Calculated properties

Pt2CoNi2Al5 (C2/m), +1.6% uniaxial strain parallel to [010] by PBEsol → lattice constant a 12.53 Å, lattice constant b 4.174 Å, lattice constant c 5.107 Å, density 9.094 g/cm³, mean distance to the nearest neighbour 2.479 Å, shortest distance from Al to its first shell of neighbours 2.441 Å